First-principles data

According to PBEsol, Zr diffusion along the coincidence interface of Ru(0001) with Ti-terminated TiN(111) (matched at 16:13 surface cells, rotated by 13.9°, TiN strained by 0.3% and 0.3%) (remark: the same calculation in r2SCAN missed its lab check; an idealized interface) has a migration barrier of the pair of substitutional Zr and a vacancy on Ru sites (along [2-1-10]) of 2.74 eV and a migration barrier of the pair of substitutional Zr and a vacancy on Ru sites (along [01-10]) of 2.74 eV.